{"compound": "SnSi5C6", "space_group": "P31m", "method": "DFT-PBE", "v_t (polycrystal) [km/s]": 6.309, "θ_D from the mean sound velocity [K]": 921.2}